With r2SCAN+rVV10, we obtain for the band of the umbrella of CH3 bonded to Si (2 modes per cell) at the reacting site before the step O-H* + SiMe3(NMe2) → O-SiMe3* + HNMe2 on α-cristobalite SiO2(101) with 2.4 OSiMe3 and 2.4 OH per nm² (1.6 nm² cell) (remark: not checked against measurements; one of several forms of this termination) an out-of-plane IR intensity per cell of 1.7 km/mol.